Calculated properties

crystal  symmetry  theory  formation energy [eV per atom]
FeAlO2(OH)2  Pm  r2SCAN+rVV10  -1.98